Simulation summary

| Compound | Space group | System | Theory | Result |
|---|---|---|---|---|
| Hf4NO | P-1, No. 2 | neutral nitrogen vacancy, 36-atom host supercell | r2SCAN | density of states within about 0.4 eV of the Fermi level 0.431 states/eV per atom |
| TeAsCl | P3m1, No. 156 | - | r2SCAN+D3(BJ) | lattice constant a 3.892 Å; lattice constant c 6.114 Å; density 4.928 g/cm³; mean distance to the nearest neighbour 2.764 Å; mean spacing of the layers 6.114 Å |